Simulation summary

Ge1 Pt1 Sr1 (P213, no. 198) was studied in r2SCAN, where its avg. Bader charge (Sr) equals 1.42 e, its avg. Bader charge (Pt) equals -1.38 e and its avg. Bader charge (Ge) equals -0.04 e.
ordered Zr0.5Ti0.5Pd (P21/m, no. 11) was studied in r2SCAN, where its avg. Bader charge (Zr) equals 1.50 e, its avg. Bader charge (Ti) equals 1.23 e and its avg. Bader charge (Pd) equals -1.36 e.